{"formula": "a free-standing (100) film of 6 cation layers cut from antipolar orthorhombic (Pbca) Hf0.5Zr0.5O2", "case": "indexed on a 10.0 × 5.2 × 5.1 Å cell, Hf and Zr in alternate planes, with 2 × (O replaced by NH) on each face per 27 Å² cell", "xc": "r2SCAN+rVV10", "remark": "not checked against measurements; the bare film is only metastable", "energy change from the bare film (per O replaced by NH, taking up NH3 and giving off H2O, negative if favorable) [eV]": 0.906}
{"formula": "free-standing (100) slab of antipolar orthorhombic (Pbca) ZrO2 with 6 cation layers", "case": "indexed on a 10.1 × 5.3 × 5.1 Å cell, with 1 H2O taken up on each face per 27 Å² cell", "xc": "PBEsol on r2SCAN+rVV10 geometries", "remark": "the same calculation in r2SCAN+rVV10 missed its lab check; the bare film is only metastable", "energy change from the bare film (per H2O taken up, negative if favorable) [eV]": -1.725}
{"formula": "free-standing (111) slab of nonpolar orthorhombic (Pbcn) HfO2 with 5 cation layers", "case": "indexed on a 4.9 × 5.7 × 5.2 Å cell, with 1 HF taken up on each face per 48 Å² cell", "xc": "LDA on r2SCAN+rVV10 geometries", "remark": "not checked against measurements; the bare film is only metastable; it may have no barrier to the lower form; only metastable", "energy change from the bare film (per HF taken up, negative if favorable) [eV]": -2.752}